cubic NiAl (110) on top of fcc Cu (110) | r²SCAN+rVV10 | work of separation: 3.12 J/m² | shortest distance across: 2.37 Å | contact potential: 0.396 eV
monoclinic As2Te3 (100)/hexagonal PbI2 (0001) [4H polytype] interface | r²SCAN+rVV10 with HSE06 band edges | valence offset (film less substrate): 1.67 eV | conduction offset (film less substrate): 0.136 eV